First-principles data

- extra O atom at an interstitial site near the amorphous ZrO$_2$/amorphous Al$_2$O$_3$ interface, 5.5 Å deep in the a-Al$_2$O$_3$ layer measured from interface 1, with bonds to 2 Al and 1 O when charged 0, and to 4 Al when charged -2: HSE06 (remark: one site in one model; this method missed its lab check) one third of the trace of the 17O hyperfine tensor A, atom with the most spin, charge state -1 -44.3 MHz
- OsAl [Pm$\bar{3}$m, no. 221], P in an interstitial position (P$_{i}$), most favorable position, P surrounded by 2 Al and 4 Os atoms: r2SCAN (remark: rough, from a coarse k-mesh) relaxation volume ΔV$_{rel}$ 20.4 Å3
- gaseous SiCpF2, name: (cyclopentadienyl)difluorosilicon: B2GP-PLYP-D3(BJ)//ωB97X-D3(BJ) (remark: not checked against measurements) adiabatic electron affinity (AEA) 2.17 eV, anion VDE 2.99 eV
- In in bcc Mo (lattice diffusion): RPBE (remark: the same calculation in r2SCAN missed its lab check) energy of In in the substitutional position above its ground-state configuration there 0.00 eV, E(In_Mo + V_Mo pair) − E(most stable In state there) 2.20 eV
- solid C7H20BNSi (SMILES [BH3-][N+]1([Si](C)(C)C)CCCC1), molecular crystal, space group P21/c, Z = 4 in the primitive cell: r2SCAN+rVV10//rev-vdW-DF2 (remark: the same calculation in rev-vdW-DF2 missed its lab check on differences between like compounds; melting and decomposition are ignored) log₁₀(P$_{sat}$/Pa) at 25 °C -0.8, log₁₀(P$_{sat}$/Pa) at 50 °C 0.5, log₁₀(P$_{sat}$/Pa) at 100 °C 2.6, log₁₀(P$_{sat}$/Pa) at 150 °C 4.1, sublimation point at 1 Torr 361 K
- bare monoclinic HfO2(001), surface Hf atom (bonded to 4 O, and to O of the adsorbate; 0.8 Å below the adsorbate-free surface's top heavy atom) beside intact adsorbed HCOOH, coverage 0.95 per nm²: r2SCAN ΔSCF on r2SCAN+rVV10 geometries (remark: its lab check passed, but had no case like this; the surface is metastable, as it has a lower form; its calibration, in a metal, may not carry over; at best metastable, as a reacted form is lower; a bond of the surface opens; less sure for a transition metal in a compound) Hf 4f7/2 core-level binding energy (CLBE, from the surface's pre-adsorption vacuum level, aligned to one measured peak) 21.96 eV
- extra O atom at an interstitial site near the amorphous La$_2$O$_3$/amorphous SiO$_2$ interface, 5.3 Å deep in the a-La$_2$O$_3$ layer measured from interface 1, with bonds to 3 La and 1 O when charged +2, and to 4 La when charged -2: HSE06 (remark: one site in one model; includes a wider rearrangement of the stack; this method missed its lab check) effective U for charge state 0 1.42 eV
- near-interface Sn_Ga plus H in an a-HfO$_2$/a-InGaZnO$_4$ stack, in the amorphous InGaZnO$_4$, 1.2 Å away from interface 1: HSE06 (remark: one site in one model) total spin magnetic moment (q = +1) 1 μ_B, Hirshfeld spin moment of the Sn atom carrying the most spin, charge state +1 0.39 μ_B
- amorphous InGaZnO$_4$ generated with a cooling rate of 3 K/ps, O atom (neighbours Ga at 1.82 Å (which has 4 O), Ga at 2.07 Å (4 O), In at 2.12 Å (6 O); 3.53 Å from the defect) at an O vacancy holding one H (charge -1; as H on metal; the missing O was bonded to 1 In, 1 Ga and 2 Zn; nearest metals Zn at 1.3 Å, Ga at 1.9 Å, Zn at 1.9 Å, In at 2.6 Å and Ga at 3.2 Å): HSE06 ΔSCF on r2SCAN geometries (remark: not checked against measurements; a learned potential made the glass; it may ionize in a larger cell; metals trap two of the electrons, and in HSE06 such forms are almost never as stable as charge +1; without the cell's charged background, about 0.2 eV higher per unit of positive charge) O 1s core-level binding energy shift relative to the O average in the defect-free film -0.49 eV
- m-zirconium dioxide, F–Ga complex (F$_{i}$–Ga$_{Zr}$), most favourable atomic arrangement for each defect charge: HSE06 (remark: not checked against measurements) relaxation volume of the defect with charge 0 2.6 Å3, slope of the defect formation energy versus biaxial strain in the (001) plane (tensile positive) for charge state 0 139 meV/%, strain coefficient of the formation energy for uniaxial stress along [100], tension positive, charge state q = 0 -5 meV/%
- cubic (zinc blende) Al$_{0.67}$Sc$_{0.33}$N with 8.33% cation substitution by Zn and 8.33% anion substitution by O, relaxed lattice parameters and positions (zero stress), one Al$_{28}$Sc$_{16}$Zn$_4$N$_{44}$O$_4$ SQS, no configurational averaging: PBEsol (remark: not checked against measurements) ΔE vs. wurtzite (B4) 100.8 meV per formula unit
- Si$_4$O$_5$N$_2$ in non-crystalline form, one Xe atom, at one cell's bottleneck, in a ring of 8 Si, 1 N and 7 O atoms, centred 1.84 Å from the nearest atom of the undisturbed glass, closest contact Xe to O 2.61 Å: transition-state theory on r2SCAN+rVV10 (remark: not checked against measurements; a learned potential made the glass; uncertain by an order of magnitude or more; a real film may be far more permeable) log10 permeability coefficient (mol m⁻¹ s⁻¹ Pa⁻¹) for that cell at 25 °C, dilute gas -99.4, log10 permeability coefficient (mol m⁻¹ s⁻¹ Pa⁻¹) for that cell at 200 °C, dilute gas -68.1, log10 permeability coefficient (mol m⁻¹ s⁻¹ Pa⁻¹) for that cell at 400 °C, dilute gas -52.3, log10 permeability coefficient (mol m⁻¹ s⁻¹ Pa⁻¹) for that cell at 900 °C, dilute gas -36.2